tetragonal Rh5GaS8 (space group I-4m2), neutral O_i center, supercell of 28 atoms by HSE06 (remark: doubtful: the run may have ended in a false, metastable or unconverged electronic or spin state) => DOS near EF (about ±0.4 eV) 0.288 states/eV per atom